Simulation summary

We ran DFT-HSE06 on hexagonal GaBa$_{3}$N$_{3}$ in P6$_{3}$/m, #176 and found that its calculated band gap E$_{g}$ is 1.17 eV.
When cubic Mo$_{2}$MnO$_{4}$ in Fd-3m, #227 is calculated with r2SCAN+U, the lowest zone-center optical mode frequency found in either magnetic configuration is 141 1/cm and the Γ-point spin-phonon shift is 87 1/cm.
When tetragonal SnMgAg$_{2}$Te$_{4}$ in I-4, #82 (temperature: 300) is calculated with DFT-r2SCAN, the κ$_{L}$ along c at 300 K (r2SCAN-BTE) is 1.23 W/(m·K).
When hexagonal ScTbB$_{4}$ in P6/mmm, #191 is calculated with DFT-r2SCAN, the phonon-limited resistivity at 300 K along the most conductive direction (r2SCAN) is 12.84 μΩ cm, the maximum-to-minimum directional resistivity ratio from the r²SCAN functional is 1.11, the Ziman resistivity ρ$_{e}$-ph at T = 77 K (r²SCAN) is 1.01 μΩ cm, the phonon-limited (1/ρ)(dρ/dT) at T = 300 K is 0.492 % per K, the Drude relaxation time at 300 K (r2SCAN) is 13.2 fs and the r2SCAN plasma frequency is 5.29 eV.
We ran DFT-r2SCAN on Y2Ir2O7 in Fd-3m and found that its net magnetic moment μ is 0.18 Bohr magnetons per atom.
When hexagonal SnCo$_{9}$Ge$_{8}$ in P-6m2, #187 (spin-orbit: if heavy) is calculated with the Boltzmann equation for a metal (r2SCAN, scaled by Ziman's formula, with PBEsol's spin-orbit correction), the ρ$_{ph}$(77 K) from Ziman's formula (r2SCAN, with any SOC correction) is 1.46 μΩ cm.
When monoclinic OsSc$_{4}$I$_{5}$ in C2/m, #12 is calculated with a learned potential, on a structure that the potential relaxed and DFT didn't, the MLIP-relaxed volume (no DFT relaxation) is 29.44 Å³/atom, the MLFF formation energy E$_{form}$ of the MLFF-optimised structure without DFT re-optimisation is -1.001 eV atom⁻¹ and the energy relative to competing phases from a machine-learning potential, on a geometry optimized with the potential but not with DFT is 111 meV atom⁻¹.
When orthorhombic InAuZn$_{2}$Te$_{4}$ in Pmn2$_{1}$, #31 is calculated with DFT-r2SCAN, the density is 6.41 g/cm³, the energy relative to competing phases is 35 meV atom⁻¹ and the cohesion energy is 2.65 eV atom⁻¹.
We ran DFT-r2SCAN on tetragonal Cr$_{2}$Zr in I4$_{1}$/amd, #141 and found that its highest magnetic moment on any atom is 2.66 μ_B, its μ$_{0M}$ is 0.00 T, its absolute DOS spin polarization at E$_{F}$ is 0.00 % and its min(E$_{non}$-FM) − E$_{FM}$ is -89 meV per magnetic atom.
We ran DFT-r2SCAN on the (110) facet of orthorhombic Zr$_{2}$O in Pnnm, #58 and found that its workfunction is 3.37 eV.
When tetragonal Be$_{2}$ZnHgS$_{4}$ in I-42m, #121 is calculated with DFT-HSE06, the calculated band gap E$_{g}$ is 3.13 eV.
When the (210) surface of AlVS4 in I222 is calculated with r2SCAN+rVV10, the specific surface energy is 0.15 J/m².
We ran r2SCAN+U on monoclinic V$_{2}$CrFe$_{2}$LiO$_{8}$ in Cm, #8 and found that its calculated direct gap E$_{g}$^dir is 1.12 eV.
We ran DFT-HSE06 on FrPbF3 in R3m and found that its calculated direct gap E$_{g}$^dir is 4.25 eV.
When orthorhombic TaZn$_{2}$N$_{3}$ in Imm2, #44 (temperature: 300) is calculated with DFT-r2SCAN, the κ$_{L}$ along c at 300 K (r2SCAN-BTE) is 34.34 W/(m·K).
We ran DFT-PBEsol on hexagonal manganese bismuthide (MnBi) in P6$_{3}$/mmc, #194 and found that its electron-phonon resistivity at 300 K along the direction of highest conductivity is 36.19 μΩ cm, its average phonon-limited current spin polarization is 54 %, its magnitude of the mean phonon-limited current spin polarization is 54 % and its maximum spin polarization of the phonon-limited current over all directions is 56 %.
We ran phonons alone in PBEsol, at 300 K on Zr2B2N in R-3m and found that its electron λ$_{mfp}$(300 K) is 10.3 nm.
When rhombohedral Sn$_{3}$Sb$_{4}$ in R-3m, #166 is calculated with DFT-r2SCAN, the transport spin polarisation P$_{t}$ (negative for minority spin) is 0.00 %, the smallest principal plasma frequency is 4.39 eV, the maximum plasma frequency over all directions is 4.65 eV, the ρλ product is 22.2 10⁻¹⁶ Ω m², the ρλ along the best axis is 20.7 10⁻¹⁶ Ω m² and the ρλ along the worst axis is 23.0 10⁻¹⁶ Ω m².
We ran DFT-HSE06 on orthorhombic yttrium oxytungstate (Y$_{2}$WO$_{6}$) in P2$_{1}$2$_{1}$2$_{1}$, #19 and found that its calculated band gap E$_{g}$ is 5.01 eV.
We ran DFT-r2SCAN on tetragonal InLa$_{2}$O in P4/nmm, #129 and found that its net magnetic moment μ is 0.00 Bohr magnetons per atom.
When trigonal Pb$_{3}$Se$_{2}$S in P-3m1, #164 is calculated with r2SCAN+rVV10, the net magnetic moment μ is 0.00 Bohr magnetons per atom.
We ran Meep, on r2SCAN+rVV10 on orthorhombic Nb$_{5}$SiSb$_{2}$ in Pnma, #62 and found that its dense L/S contrast of the mask is 94.5 % and its two-pitch best-focus delta of the mask is 5.6 nm.
When triclinic nickel(II) metavanadate is calculated with r2SCAN+U, the bulk elastic modulus is 108 GPa.
We ran DFT-PBEsol on cubic beryllium molybdate (BeMoO$_{4}$) in F-43m, #216 (window: 700 1400) and found that its wavenumber of the most intense Raman band in the 700–1400 cm⁻¹ region is 1044 1/cm, its Raman scattering efficiency of the strongest peak in the 700–1400 cm⁻¹ range is 316.0 10⁻⁹ per cm and steradian, its total Raman scattering efficiency in the 700–1400 cm⁻¹ range (excluding LO modes) is 399.3 10⁻⁹ per cm and steradian, its integrated intensity of the strongest Raman peak between 700 and 1400 cm⁻¹ relative to the whole spectrum is 55 % and its maximum phonon frequency ω$_{max}$ at the Gamma point (no NAC) is 1044 1/cm.
We ran DFT-r2SCAN on TiCo4In11 in P2/m and found that its enthalpy of formation is 0.00 eV atom⁻¹.
We ran DFT-HSE06 on monoclinic Te$_{7}$Se$_{2}$ in P2/c, #13 and found that its calculated direct gap E$_{g}$^dir is 1.32 eV.
When hexagonal TaLuON$_{2}$ in P6$_{3}$cm, #185 is calculated with a learned potential, on a structure that the potential relaxed and DFT didn't, the MLIP-relaxed volume (no DFT relaxation) is 12.98 Å³/atom, the MLFF formation energy E$_{form}$ of the MLFF-optimised structure without DFT re-optimisation is -2.069 eV atom⁻¹ and the energy relative to competing phases from a machine-learning potential, on a geometry optimized with the potential but not with DFT is 142 meV atom⁻¹.
When monoclinic ordered Ga$_{0.6}$Al$_{1.4}$Se$_{3}$ in Cc, #9 is calculated with DFT-r2SCAN, the volume is 25.4 Å³/atom.
We ran DFT-r2SCAN on Ti5O8 in C2/m and found that its bulk elastic modulus is 173 GPa.
When the (011) surface of AgSn3 in Pmmm is calculated with DFT-r2SCAN, the workfunction is 4.29 eV.
When tetragonal Nb$_{2}$TaTe in P4/nmm, #129 is calculated with r2SCAN+rVV10, the enthalpy of formation is -0.25 eV atom⁻¹.
We ran r2SCAN+rVV10 on monoclinic MgTe$_{9}$ in C2, #5 and found that its enthalpy of formation is -0.18 eV atom⁻¹.